r2SCAN on r2SCAN+rVV10 geometries run on GeSe₂ in the amorphous state, reaction Ge-Se + NH3 → Ge-NH2 + H-Se of one molecule with one Ge-Se bond, single typical site: bond length 2.4 Å, Ge under attack with 4 Se neighbors, departing Se with 2 Ge neighbors and a bond angle of 101° (remark: the same calculation in r2SCAN+rVV10 missed its lab check on reaction energies; a learned potential made the glass) finished: reaction energy (from the free gas and the empty glass, negative if favourable) = 1.15 eV
rev-vdW-DF2 run on dissociation of adsorbed Si₂H₆ into 2 adsorbed SiH₃ on Mo(321) at a Si precoverage of 5.4 nm⁻², lateral cell area: 1.11 nm² (remark: not checked against measurements; an adsorbate has partly split; it may split as it lands; an adsorbed state may be short-lived) finished: reaction energy (each species adsorbed separately) = -0.92 eV
RPBE//r2SCAN+rVV10 run on chlorine-passivated Si₀.₅Ge₀.₅(100)-2×1 surface with a single Cl bonded to every dimer atom, etch step (*Ge)SiCl3 + H(g) → *Ge• + SiHCl3(g) (H• breaking the last Si-Ge back bond, from the Si side; once the site has reacted with 2 Cl2), at a site with one Si that starts bonded to Cl at 2.07, Cl at 2.07, Cl at 2.08, Cl at 2.69 and Ge at 2.55 Å, whose 2.55 Å bond breaks, 1.22 nm² cell (remark: not checked against measurements; includes the strain of a crowded layer; may include the relief of strain in an etched pit; one random arrangement of the alloy; other bonds change too) finished: reaction energy (from the separated reactants to the separated products) = -5.31 eV
RPBE//rev-vdW-DF2 run on the reaction SiH2F2* → SiH2F* + F* on Ni/Si-terminated NiSi(010) (axes b < a < c) (remark: not checked against measurements; a bond is so stretched that an adsorbate may be little more than its pieces) finished: reaction energy (each species adsorbed separately) = -0.37 eV
HSE06-D3(BJ)//r2SCAN+rVV10 with a ωB97M-V cluster correction run on Si(111), with one H on each top Si atom, etch step (*Si)2SiI2 + I2(g) → (*Si)SiI3 + *SiI (I2 breaking the Si-Si back bond; once the site has reacted with 1 HI), 1.15 nm² cell (remark: not checked against measurements; a ligand bridges two atoms, which the equation doesn't show; other bonds change too) finished: reaction energy (from the separated reactants to the product) = 1.18 eV
r2SCAN+rVV10//rev-vdW-DF2 run on adsorbed CH₃OH → adsorbed CH₂OH + adsorbed H on Ru(0001) bearing 3.1 Me-amd ligands per nm², 1.59 nm² cell, Me-amd: N,N'-dimethylacetamidinate (remark: not checked against measurements) finished: reaction energy (each species adsorbed separately) = -0.50 eV
rev-vdW-DF2 run on surface reaction SiH₃Br_ads → SiH₃_ads + Br_ads on tetragonal MoSi₂(110) terminated by both Mo and Si atoms (remark: not checked against measurements) finished: reaction energy (each species adsorbed separately) = -0.12 eV
r2SCAN+rVV10//rev-vdW-DF2 run on *Al(C₂H₅)₂Cl → *Al(C₂H₅)₂ + *Cl on NiAl(100) (Al-terminated) (remark: this method puts whole depositions too far uphill) finished: reaction energy (each species adsorbed separately) = -0.29 eV
rev-vdW-DF2//r2SCAN+rVV10 run on amorphous SiO2 with 1.4 free OH per nm², etch step (*O)2SiF2 + HF(g) → (*O)SiF3 + *OH (HF breaking the Si-O back bond, with a neighbouring group of the surface as the proton's relay; once the site has reacted with 1 HF), at the Si that starts bonded to F at 1.58, F at 1.58, O at 1.59 and O at 1.60 Å, whose 1.60 Å bond breaks, 1.45 nm² cell (remark: not checked against measurements; one patch of a glass that a learned potential made; one site of one small amorphous model; other bonds change too; the surface is metastable, as it has a lower form) finished: reaction energy (from the separated reactants to the product) = 0.02 eV
rev-vdW-DF2 run on HF* + * → F* + H* on Pt(111), with * a surface site (remark: not checked against measurements) finished: reaction energy (each species adsorbed separately) = 0.49 eV
rev-vdW-DF2 run on the reaction SiH2F2* → SiH2F* + F* on Si-terminated ZrSi2(021) (axes c < a < b) (remark: not checked against measurements) finished: reaction energy (each species adsorbed separately) = -0.85 eV
optB88-vdW//rev-vdW-DF2 run on the reaction Al(CH3)3* + ZrCl4* → Al(CH3)3Cl* + ZrCl3* on Al-terminated D023-ZrAl3(110) (remark: this method puts whole depositions too far uphill) finished: reaction energy (each species adsorbed separately) = 1.04 eV